At the transition-state theory on optB88-vdW//r²SCAN+rVV10 level, the reaction O-[C6H11]* + MoO2Cl2 → O-MoOCl2(O[C6H11])* at a full inhibitor layer of 3-hexyne (bound by hexyne + H* → C6H11*; 2.5 per nm²) on amorphous HfO2 with 6.7 OH/nm² (at a gas pressure of 10 Pa, in a 1.19 nm² simulation cell) (remark: not checked against measurements; from a constrained structure, not a true saddle; one patch of a glass that a learned potential made; with estimated vibrations) shows a log10(net TOF / s⁻¹) at 250 °C, without competing reactions of -9.3, a log10(net TOF / s⁻¹) at 400 °C, without competing reactions of -7.4 and a log10(net TOF / s⁻¹) at 550 °C, without competing reactions of -6.6.
At the transition-state theory on r²SCAN+rVV10 level, the reaction Mo(cht)(CO)3 → Mo(cht)(CO)2* + CO* (Mo(cht)(CO)3 = tricarbonyl(cycloheptatriene)molybdenum) at a full inhibitor layer of butanethiol (bound by BuSH → C4H9S* + ½ H2; 5.9 per nm²) on bare Mo(110) (1.54 nm² cell, gas at 10 Pa) (remark: not checked against measurements; from a constrained structure, not a true saddle; the final products' energy is unknown; the inhibitors move aside, over an unknown barrier; the top may be a constrained point on the way into the layer; with estimated vibrations) shows a log10(net TOF / s⁻¹) at 150 °C, without competing reactions of -69.2, a log10(net TOF / s⁻¹) at 250 °C, without competing reactions of -56.8 and a log10(net TOF / s⁻¹) at 350 °C, without competing reactions of -48.4.